{"compound": "ordered In0.5Ga1.5AlAs2N", "space_group": "Cm, no. 8", "method": "GGA-PBE", "formation energy [eV/atom]": -0.3}
{"compound": "ordered Mg0.75Zn0.25O", "space_group": "Pm-3m, no. 221", "system": "neutral missing Mg atom, 32-atom cell, μi = μi(pure element)", "method": "SevenNet-l3i5+D3(BJ) (machine-learned potential)", "formation energy [eV]": 7.5}
{"compound": "Na2Se (sodium selenide)", "system": "(110)-oriented film, ≈10 Å thick, Na → Li substitution at the outermost Na sites", "method": "HSE06@PBE", "ionization potential [eV]": 5.9}
{"compound": "ordered Hf0.5Zr0.5O2", "space_group": "C2/m, no. 12", "system": "2D slab, thickness 1 layer", "method": "PBE+D3(BJ)", "electron effective mass [m_e]": 1.45}
{"compound": "ordered InAl0.5Ga0.5O3", "space_group": "R3, no. 146", "method": "GGA-PBEsol", "bulk modulus [GPa]": 179}
{"compound": "tetradymite-type Sb2SeTe2", "system": "2D slab, layer count 2", "method": "PW91", "electron affinity [eV]": 4.4}
{"compound": "Ba2ZrNbO6", "space_group": "P4/mmm, no. 123", "system": "neutral missing Ba atom, 30-atom cell, μi = μi(pure element)", "method": "r²SCAN", "formation energy [eV]": 3.0}
{"compound": "TiW4(110) slab", "space_group": "C2/m, no. 12", "system": "film 8.4 angstroms in thickness", "method": "r²SCAN", "work function [eV]": 4.4}
{"compound": "InGaBAs3", "space_group": "P3m1, no. 156", "method": "GGA-PBEsol", "lattice constant a [Å]": 3.890, "lattice constant c [Å]": 9.763}
{"compound": "HfS3 (hafnium trisulfide)", "space_group": "P2_1/m, no. 11", "method": "MACE-MPA-0+D3(BJ) (machine-learned potential)", "formation energy [eV/atom]": -1.4}
{"compound": "ordered Na0.5Li0.5Ag3", "space_group": "C2/m, no. 12", "method": "GGA-PBEsol", "density of states within about 0.4 eV of the Fermi level [states/eV per atom]": 0.276}
{"compound": "Pb3GeSn2(010) slab", "space_group": "Imm2, no. 44", "system": "film 7.0 angstroms in thickness", "method": "GGA-PBEsol", "density of states within about 0.2 eV of the Fermi level [states/eV per atom]": 0.632}
{"compound": "Ti4CN(100) slab", "space_group": "I-4m2, no. 119", "system": "film 4.2 angstroms in thickness", "method": "vdW-DF-cx", "work function [eV]": 3.2}
{"compound": "Ti4O5", "space_group": "I4/m, no. 87", "method": "r²SCAN+D3(BJ)-ATM", "calculated band gap [eV]": 0.0}
{"compound": "CuNiSeTe", "space_group": "R3m, no. 160", "method": "GGA-PBEsol", "lattice constant a [Å]": 3.650, "lattice constant c [Å]": 17.76, "density [g/cm³]": 7.992, "mean distance to the nearest neighbour [Å]": 2.511, "shortest distance between two atoms [Å]": 2.462}
{"compound": "ordered Hf0.5Ti0.5SSe", "space_group": "Cm, no. 8", "method": "LDA (VWN)", "remark": "doubtful", "density of states within about 0.2 eV of the Fermi level [states/eV per atom]": 0.136}
{"compound": "Al3BN4", "space_group": "Cmc21", "system": "Fe substituting for Al (site 2 of 2), 1 in 18", "method": "r²SCAN", "net spin moment of the cell [μB]": 5, "largest spin moment on one atom [μB]": 3.467}
{"compound": "SnSi2CGe2", "space_group": "Imm2, no. 44", "method": "WC", "remark": "doubtful: it includes the strain energy of another functional's geometry", "formation energy [eV/atom]": 0.2}
{"compound": "CuTe (copper monotelluride)", "system": "substitutional Cl impurity at the Te site in a sheet, Cl doping level: 12.5%", "method": "GGA-PBE", "remark": "doubtful", "work function [eV]": 4.6}
{"compound": "B2 MgAu", "method": "GGA-PBEsol", "density of states within about 0.2 eV of the Fermi level [states/eV per atom]": 0.289, "mean Fermi velocity [10⁵ m/s]": 13.35}
{"compound": "ordered Sn0.2Ge0.8Se0.2Te0.8", "space_group": "Cm, no. 8", "system": "neutral Te-on-Ge antisite defect (site 3 of 4), cell size N_atoms = 30", "method": "HSE", "calculated gap between filled and empty levels [eV]": 0.000}
{"compound": "CoCuAl(110) slab", "space_group": "F-43m, no. 216", "system": "film 7.7 angstroms in thickness", "method": "GGA-PBEsol", "density of states within about 0.2 eV of the Fermi level [states/eV per atom]": 0.831, "spin polarisation near the Fermi level [%]": -66.95, "largest spin moment on one atom [μB]": 1.662}
{"compound": "PtCu4(001) slab", "space_group": "Immm, no. 71", "system": "film 13.0 angstroms in thickness", "method": "GGA-PBEsol", "work function [eV]": 4.4}
{"compound": "Cs2GaBSe6", "space_group": "P21", "method": "GGA-PBE", "mean distance from B to its 4 nearest neighbours [Å]": 2.075, "mean distance from Ga to its 4 nearest neighbours [Å]": 2.449}